First-principles data

Calculations on an In atom (neighbours O at 2.07, 2.09, 2.09, 2.30 and 2.37 Å; nearest metal Zn at 2.87 Å; 4.83 Å from the defect) at an O vacancy (charge +1; the missing O was bonded to 3 In and 1 Zn; nearest metals Zn at 1.7 Å, In at 2.1 Å, In at 2.4 Å, In at 2.7 Å and In at 3.4 Å) in a-In–Ga–Zn–O with cation ratio In:Ga:Zn = 3:1:2 with LAK on r2SCAN geometries (remark: not checked against measurements; a learned potential made the glass; it may ionize in a larger cell; the isotropic part lacks core polarization; this form is never the stable one in HSE06) yield an isotropic hyperfine parameter a for In-115 of 118 MHz, a ¹¹⁵In A-tensor principal value (smallest by absolute value) of 117 MHz, an A_mid(¹¹⁵In) (hyperfine principal value of intermediate magnitude) of 117 MHz and an A_max(¹¹⁵In) (hyperfine principal value of largest magnitude) of 120 MHz.

Calculations on a free pair of neutral argon and rubidium atoms (spin-polarized (unrestricted), lowest state found) with scalar-relativistic r2SCAN yield a net number of unpaired electrons at 1.1 Å of 3, a net number of unpaired electrons at 1.2 Å of 1, a net number of unpaired electrons at 1.4 Å of 1, a net number of unpaired electrons at 1.5 Å of 1, a net number of unpaired electrons at 1.6 Å of 1 and a net number of unpaired electrons at 1.8 Å of 1.

With r2SCAN, we obtain for As on O's site in monoclinic HfO2 (P21/c) (in its lowest form at each charge) (remark: not checked against measurements) a trace of the relaxation volume tensor for q = -1, EF at the VBM of 7.3 Å³, a relaxation volume of the defect with charge -1, electron chemical potential at the CBM of 6.4 Å³, a change in formation energy per unit tensile biaxial strain in the (001) plane for charge state -1 with the Fermi level at the valence band maximum of -393 meV/% and a linear coefficient of E_f(ε) for uniaxial stress in the [100] direction, ε > 0 in tension, charge state -1, εF at the VBM of -66 meV/%.

Calculations on a C atom (bonded to H, C and 2 Co) of intact adsorbed dicobalt hexacarbonyl tert-butylacetylene on bare Rh(111) (coverage 1.01 per nm²) with PBEsol ΔSCF on r2SCAN+rVV10 geometries (remark: not checked against measurements; at best metastable, as a reacted form is lower) yield a core-level C 1s binding-energy shift (relative to C bonded to H, C and 2 Co in gaseous CCTBA, after adding the adsorbate-free surface's work function) of -1.36 eV.

With RPBE, we obtain for tantalum(III) nitride (No. 187) (WC structure, strained along the (10-10) normal, in-plane lattice vectors fixed) a tensile Cauchy stress σ at a strain of 18% of 56.7 GPa and a tensile Cauchy stress σ at a strain of 21% of 55.3 GPa.

Calculations on I-precovered Ir(111) (5.8 I per nm²) with adsorbed CH2 (supercell area of 1.03 nm²) with RPBE//rev-vdW-DF2 (remark: the same calculation in rev-vdW-DF2 missed its lab check on clean surfaces; an adsorbed state may be short-lived) yield an energy of formation from CH4(g) and H2(g) of 1.66 eV and an adsorption energy relative to that on the clean surface (positive = destabilized) of 0.54 eV.

With HSE06 (partly with r2SCAN force constants) + T-matrix and Boltzmann transport, we obtain for Te on the As site (Te_{As}) in zinc-blende indium monoarsenide (1×10²⁰ cm⁻³ of defects in the +1 charge state, neglecting phonon-carrier scattering) (remark: the same calculation in r2SCAN missed its lab check on dopants that give free carriers) a lattice thermal conductivity at 300 K with defect scattering from the mass difference only of 24.0 W/(m·K).

With scalar-relativistic Hartree-Fock, we obtain for a free pair of neutral fluorine and krypton atoms (ΔE = E_pair − ΣE_atom, lowest electronic state identified) (remark: not checked against measurements) a pair interaction energy at an interatomic distance of 1.6 Å of 4.998 eV, a pair interaction energy at an interatomic distance of 1.8 Å of 2.739 eV, a pair interaction energy at an interatomic distance of 2 Å of 1.492 eV, a pair interaction energy at an interatomic distance of 2.2 Å of 0.776 eV and a pair interaction energy at an interatomic distance of 2.4 Å of 0.390 eV.

Calculations on Sn on the Ga site (Sn_{Ga}) in cubic gallium(III) antimonide (1×10²⁰ cm⁻³ of defects in the +1 charge state, neglecting phonon-carrier scattering) with PBEsol (partly with r2SCAN force constants) + T-matrix and Boltzmann transport (remark: the same calculation in r2SCAN missed its lab check on dopants that give free carriers; the host's gap nearly or wholly closes in this functional) yield a ⟨τph-def⁻¹⟩ at 0.5 THz (mass difference only) of 0.012 ns⁻¹, a ⟨τph-def⁻¹⟩ at 1 THz (mass difference only) of 0.45 ns⁻¹, a ⟨τph-def⁻¹⟩ at 1.5 THz (mass difference only) of 9.0 ns⁻¹, a ⟨τph-def⁻¹⟩ at 2 THz (mass difference only) of 5.6 ns⁻¹ and a ⟨τph-def⁻¹⟩ at 3 THz (mass difference only) of 1.2 ns⁻¹.

With optB88-vdW//rev-vdW-DF2, we obtain for SiI3N(C(CH3)(NCH(CH3)2))(CH(CH3)2)* → SiI2N(C(CH3)(NCH(CH3)2))(CH(CH3)2)* + I* on Si-terminated CoSi2(111) (remark: the same calculation in rev-vdW-DF2 missed its lab check) a transition-state energy relative to the gas-phase reactant of -0.27 eV.

With PBEsol, we obtain for the asymmetric 48.2° grain boundary (5 -7 1)/(-1 -1 1) (Σ15) in fluorite NiSi2 (remark: not checked against measurements) an excess energy of the grain boundary per unit area of 0.95 J/m².

Calculations on the etch reaction Cu(s) + HCl(g) + pyridine(g) → CuCl(py)(g) + 0.5 H2(g) (py = pyridine) of crystalline Cu (Fm-3m) with RPBE//r2SCAN+rVV10 (remark: only r2SCAN+rVV10 has a lab check's verdict) yield an energy of the overall reaction per atom removed of -0.18 eV.

With rev-vdW-DF2, we obtain for the reaction CoH(PF3)* → Co(PF3)* + H* on Al/Co-terminated CoAl(110) (remark: this method missed its lab check; a ligand is bound by another atom than usual; the program warned about an electronic state) an energy barrier for the surface reaction from the adsorbed initial state of 0.16 eV.

With rev-vdW-DF2 on r2SCAN+rVV10 geometries, we obtain for the reaction Si-N + H2 → Si-H + H-N of one molecule with one Si-N bond in vitreous Si2N2O (attack on the Si of one SiN4 unit, at a 1.88 Å bond selected for a low-lying TS and product, leaving N shared by 3 Si at 89° and 156° to that bond) (remark: not checked against measurements; a learned potential made the glass) an energy of the molecular precursor state relative to the gas-phase molecule plus the empty glass of 0.59 eV.

With r2SCAN, we obtain for an O atom (bonded to 1 Ga and 2 Zn; 2.71 Å from the defect) at an O vacancy (charge +2; the missing O was bonded to 2 Ga and 1 Zn; nearest metals Ga at 1.9 Å, Ga at 2.0 Å, Zn at 2.2 Å, Zn at 3.1 Å and Ga at 3.2 Å) in amorphous gallium zinc oxide with an atomic Ga:Zn ratio of 1:1 (remark: not checked against measurements; a learned potential made the glass; without the cell's charged background, about 0.2 eV higher per unit of positive charge; with the core hole its sign may differ) an initial-state O 1s binding energy relative to the average for oxygen in the defect-free film of 0.00 eV and an O 1s binding energy shift in the initial-state approximation, relative to the same atom without the defect of 0.41 eV.

Calculations on the dissociation of [Cu(HO2)(H2O)4]⁺ into [Cu(HO2)(OH)(H2O)3] and H⁺ in aqueous solution (ligand, in any protonation state: peroxide) with LC-ωPBE-D3(BJ)/SMD//B3LYP-D4 with no outer waters and a literature proton hydration energy (remark: the same calculation in ωB97M-V/SMD missed its lab check; the method's mean absolute error on like measurements is 4.1 log units) yield a pK_a at 25 °C of 9.9.

Calculations on the reaction PhPO3H2 → C6H6O3P* + H* (by O-H scission; PhPO3H2 = phenylphosphonic acid) on a-Al2O3 (7.2 OH/nm²) (A = 1.11 nm², P = 10 Pa) with transition-state theory on ωB97M-V//r2SCAN+rVV10 (remark: r2SCAN+rVV10 missed its lab check on sticking probabilities; a lower path may exist; includes a surface proton's move; one patch of a glass that a learned potential made; other bonds change too; the product can fall back, so it assumes a further step that takes 1 s; the slab has a lower form; with estimated vibrations) yield a lg(r_net / s⁻¹) per site, competing pathways excluded, T = 150 °C of 1.3, a lg(r_net / s⁻¹) per site, competing pathways excluded, T = 250 °C of 1.3, a lg(r_net / s⁻¹) per site, competing pathways excluded, T = 350 °C of 1.3 and a lg(r_net / s⁻¹) per site, competing pathways excluded, T = 450 °C of 1.2.

With harmonic transition-state theory on rev-vdW-DF2, we obtain for CCHCHCHC(C)CHC* dissociation to CCHC(C)CHCHCC* + H* on O/Ru(0001) with 3.9 O atoms/nm² (supercell area of 1.02 nm²) (remark: this method missed its lab check on clean surfaces' barriers) a log10 of the rate constant of the forward reaction in s⁻¹ at 200 °C of -2.5, a log10 of the rate constant of the forward reaction in s⁻¹ at 300 °C of 0.3 and a log10 of the rate constant of the forward reaction in s⁻¹ at 400 °C of 2.3.

With LAK on r2SCAN geometries, we obtain for an O atom (bonded to 3 In; 2.82 Å from the defect) at interstitial H (charge -1; as a hydroxyl; nearest metals Ga at 2.4 Å, In at 2.7 Å, In at 2.8 Å, In at 2.8 Å and In at 3.2 Å) in amorphous In-Ga oxide (In:Ga = 2:1) (remark: such values missed their lab check; a learned potential made the glass; it may ionize in a larger cell; metals trap two of the electrons, and in HSE06 such forms are almost never as stable as charge +1) a ¹⁷O quadrupolar coupling constant C_Q of 3.06 MHz.

With a collision-limit estimate on CCSD(T)//PBE0-D3(BJ) with Lindemann falloff, we obtain for the gas-phase reaction Ti(C6H6)2 → Ti(C6H6) + C6H6 (remark: not checked against measurements; the program warned about an electronic state; a ground state's spin is unsure; the products need a change of spin) a log k upper limit (base 10, k in s⁻¹) at 300 °C and 100 Pa N2 of -15.5.

With ωB97M-V//ωB97X-D3(BJ), we obtain for the gas-phase dissociation SiMe2(NH2) → SiMe2 + NH2 (remark: not checked against measurements) a bond dissociation energy at 0 K of 3.33 eV.

Calculations on splitting of Mo(CH2CHCH2)(CO)* into co-products Mo(CH2CHCH2)* and CO* on the (321) face of molybdenum with harmonic transition-state theory on r2SCAN+rVV10//rev-vdW-DF2 (remark: the same calculation in rev-vdW-DF2 missed its lab check on barriers; the saddle has no imaginary mode on a rigid slab) yield a log10 of the rate constant of the forward reaction in s⁻¹ at 200 °C of 3.2, a log10 of the rate constant of the forward reaction in s⁻¹ at 300 °C of 4.9, a log10 of the rate constant of the forward reaction in s⁻¹ at 400 °C of 6.0 and a log10 of the reverse rate coefficient in s⁻¹ per surface site at 300 °C, for unit coverages of the reacting species of 8.7.

Calculations on rutile-phase TiO2 ((001) film strained by 25% of its lattice mismatch with MoO2, I212121 phase) with r2SCAN+rVV10 (remark: not checked against measurements; its symmetry isn't settled) yield a mean titanium–ligand distance of 1.958 angstrom, a shortest Ti bond length of 1.895 angstrom, an effective coordination number of Ti of 5.8, a maximum displacement of titanium atoms from their ideal sites of 0.09 angstrom and a maximum displacement of oxygen atoms from their ideal sites of 0.00 angstrom.

With HSE06 on r2SCAN geometries, we obtain for a Zn atom (bonded to 4 O at 1.91 to 2.12 Å) in underdense amorphous InGaZnO4 of density 4.75 g/cm³ (no defects, quench #6) (remark: such values missed their lab check; a learned potential made the glass; the sign means little, as η is near 1) a nuclear quadrupole coupling constant C_Q of ⁶⁷Zn of -26.7 MHz.